monoclinic ZrO₂, pair made of La on the Zr site and Nb on the Zr site, charge +1, spin 1/2, about C1 symmetry, nucleus: Zr with 7 O at 2.03 to 2.26 Å, 2.26 Å from the atom with the most spin
functional: HSE
remark: a lower, rearranged state exists; the isotropic part is numerically unsure by about 3 MHz; the isotropic part lacks core polarization
zirconium-91 principal hyperfine coupling (smallest in magnitude): 4.49 MHz
zirconium-91 principal hyperfine coupling (intermediate in magnitude): 4.59 MHz
largest-magnitude principal value of the ⁹¹Zr hyperfine tensor: 5.17 MHz